Computed values

1. AlBiO3 [C2/m], +2% biaxial strain in the (001) plane: GW (G₀W₀@r²SCAN) calculated bandgap energy 4.17 eV